Computed values

Crystal, Symmetry, System, Theory, Workfunction [eV]
CoGeNiSi3, R3m, "(11-20) slab, 5.8 Å thick layer", DFT (PBE), 4.80
Mo5W, C2/m, "(100) slab, 15.4 Å thick layer", r2SCAN meta-GGA, 4.09
CoCuAl2, P4/mmm, "(110) surface, 8.0 Å film", PW91, 4.66
ordered CoGe0.5Si0.5, P2_1, "(001) slab, 4.5 Å thick layer", DFT (PBE), 4.56
CoHfNiSi2, I-4m2, "(100) slab, 3.7 Å thick layer", DFT-LDA, 4.43
HfN3TiZr, Imm2, "(010) slab, 4.4 Å thick layer", DFT (PBEsol), 2.74
O4RuW, Cmmm, "(100) slab, 6.8 Å thick layer", RPBE, 5.45
LiNiP, P4/nmm, "(100) surface, 5.6 Å film", DFT (PBE), 4.25